crystal	symmetry	case	method	remark	result
orthorhombic InSbS3	Cmc2_1, No. 36	-	rVV10	-	lowest Γ-point phonon frequency excluding acoustic modes (imaginary reported as negative) 21.18 cm^-1
TaPt	Pmma	+1% uniaxial strain along [001]	DFT-HSE06	without LO-TO splitting	maximum zone-center phonon frequency (no LO-TO splitting) 181 cm^-1